Calculated properties

At the LAK on r²SCAN geometries level, a Ga atom (bonded to 4 O; 3.85 Å from the defect) at an O vacancy (charge 0; the missing O was bonded to 3 In and 1 Zn; nearest metals In at 1.5 Å, In at 2.0 Å, In at 2.4 Å, Zn at 2.5 Å and Zn at 3.1 Å) in amorphous-phase InGaZnO4 (remark: such values missed their lab check; a learned potential made the glass) shows a quadrupole coupling C_Q of ⁷¹Ga of -10.8 MHz.